Co_Al substitutional defect at the coincidence-site interface of RuAl(110) and Ta-terminated WC-structured TaN(0001) (Γ = 1/1.51 atoms/nm², 6:10 interface supercell, twisted by 24.7°, TaN lattice strained 1.6% and -0.5%) was studied in PBEsol (remark: the same calculation in r2SCAN missed its lab check; an idealized interface, with no sites tried inside the TaN; the conductor would break within itself first), where its Rice-Wang ΔW_sep per solute, solute retained on the cleaved TaN surface (< 0 embrittling) equals 2.15 eV. Within PBEsol, interfacial Cl at coincident W(001)/TiN(001) (Γ = 1/0.80 atoms/nm², 8:9 interface supercell, twisted by 45°, TiN lattice strained -0.2% and -0.2%) (remark: the same calculation in r2SCAN missed its lab check; an idealized interface, with no sites tried inside the TiN; a lower, rearranged form isn't counted) is found to have a Rice-Wang ΔW_sep per solute, solute retained on the cleaved TiN surface (< 0 embrittling) of -2.37 eV. Within PBEsol, Br segregated at the Σ9 (114)[1-10] symmetric tilt grain boundary in bcc Mo (one solute per 0.84 nm² of boundary area) (remark: only its sign in r2SCAN was checked against measurements) is found to have a Rice-Wang change in work of separation per solute atom, solute left in its as-cleaved position (negative if embrittling) of -3.48 eV. Ti substituting for Al at the coincidence interface of NiAl(110) with bcc Ta(110) (one solute atom per 0.70 nm², matched at 2:3 surface cells, rotated by 0°, Ta strained by 0.1% and 0.1%) was studied in r²SCAN (remark: this method missed its lab check; an idealized interface, with no sites tried inside the Ta; the conductor would break within itself first), where its Rice-Wang ΔW_sep per solute, solute retained on the cleaved NiAl surface (< 0 embrittling) equals -0.09 eV and its ΔW_sep (solute on the NiAl fracture surface) equals -0.02 J/m². Within PBEsol, Zr at the coincidence boundary between Cu (111) and 3C-SiC (-1-1-1) terminated by C (Γ = 1/0.72 atoms/nm², 13:9 interface supercell, twisted by 13.9°, SiC lattice strained -1.4% and -1.4%) (remark: the same calculation in r2SCAN missed its lab check; an idealized interface, with no sites tried inside the SiC) is found to have a free-surface minus interface segregation energy per solute atom (Rice-Wang, negative = embrittling), with the solute on the Cu fracture surface of 1.71 eV. Within RPBE, interstitial O at the Σ5 (310)[001] symmetric tilt grain boundary in θ-CuAl2 (one solute atom per 0.91 nm²) (remark: not checked against measurements; the fracture surfaces are metastable) is found to have a Rice-Wang ΔW_sep per solute, most favorable free-surface site on either side of the fracture (< 0 embrittling) of -0.51 eV. Within RPBE, MoSi2 (C11b), (112)[1-10] symmetric tilt GB, Mg on Si site (one solute per 0.82 nm² of boundary area) (remark: not checked against measurements) is found to have a Rice-Wang ΔW_sep per solute, most favorable free-surface site on either side of the fracture (< 0 embrittling) of -0.62 eV. MnP-type NiSi with Mg substituted on Si sites at the (011) twin boundary (one solute per 0.66 nm² of boundary area) was studied in PBEsol (remark: not checked against measurements), where its Rice-Wang ΔW_sep per solute, most favorable free-surface site on either side of the fracture (< 0 embrittling) equals -0.99 eV.